DFT results

r2SCAN molecular dynamics predicts that the recoil ejection of F from the surface of GaN(0001), with three F for every four top Ga atoms (kick along the outward normal to the F atom, which has 1 F-Ga bond to the surface and is outermost, 1.05 nm² cell at 0 K, one trajectory after a recoil of 5.735 eV) has a rise of the F (at 7.38 fs) of 0.53 Å, a rise of the F (at 16.32 fs) of 1.06 Å, a rise of the F (at 25.64 fs) of 1.50 Å, a rise of the F (at 39.69 fs) of 2.03 Å and a rise of the F (at 56.3 fs) of 2.55 Å.
r2SCAN molecular dynamics predicts that the recoil ejection of F from the surface of initially bare cubic TaN(100), then modified (N replaced by 3 F: 5.2 per nm²) (kick along the outward normal to the F atom, which has 2 F-Ta bonds to the surface and is outermost, 0.77 nm² cell at 0 K, one trajectory after a recoil of 6.396 eV) (remark: the fragment may still share charge with the slab where its flight was stopped) has a rise of the F (at 6.85 fs) of 0.54 Å, a rise of the F (at 14.51 fs) of 1.07 Å, a rise of the F (at 21.83 fs) of 1.51 Å, a rise of the F (at 31.92 fs) of 2.04 Å, a rise of the F (at 43.36 fs) of 2.58 Å and a rise of the F (at 53.7 fs) of 3.02 Å.